Compound, Symmetry, Functional, Remark, Calculated band gap [eV], lab value
triclinic MgHfV₂O₆, P1, HSE06, -, 2.94, -
Ba5In4, C2/m, r²SCAN, -, 0.00, -
monoclinic Rh₆IrCu, C2/m, r²SCAN, -, 0.00, -
tetragonal Ba₂TaS₄, I4/mmm, HSE06, -, 0.00, -
Rb7O2Br3, I4/mmm, HSE06, -, 1.70, -
monoclinic Rb₂BiSbO₄, C2, r²SCAN, -, 2.38, -
monoclinic Na₂ScPuS₄, P2/m, HSE06, -, 2.19, -
Y2RuPt3Ga4, P-4m2, r²SCAN, -, 0.00, -
monoclinic C₃H₁₄N₂O₁₁S₂U, P2/c, HSE06, -, 4.40, -
monoclinic Rb₂CaCeSe₄, P2/m, r2SCAN+rVV10, -, 0.95, -
monoclinic K₂ScF₅, C2/m, HSE06, -, 9.24, -
K5TlBr6, C2/m, r2SCAN+rVV10, -, 4.54, -
MnZrO3, R-3, HSE06, -, 4.60, -
ScNi5Ga7, Imm2, r²SCAN, -, 0.00, -
tetragonal PrAu₂Al₂, P4/nmm, r²SCAN, 4f levels left out, 0.00, -
tetragonal NiCuAs, P4/nmm, HSE06, -, 0.00, -
rhombohedral Ni₆InP, R3̄m, HSE06, -, 0.00, -
monoclinic BaPu(PO₄)₂, C2/m, r²SCAN, -, 1.23, -
triclinic C₁₂H₁₈Cu₄I₄N₄, P1̄, HSE06, -, 3.81, -
orthorhombic KPm₂AgS₄, Cmcm, HSE06, 4f levels left out, 2.10, -
Ca2GaBiSb, Pmmn, HSE06, -, 0.00, -
orthorhombic La₂CuGa₃, Fmmm, r²SCAN, -, 0.00, -
double hexagonal close-packed Ce, P63/mmc, r²SCAN, -, 0.00, "Ce (γ, cubic): band gap = 0 eV (metallic, no gap)"
monoclinic Sr₄N₂BrCl, P2/m, HSE06, -, 2.90, -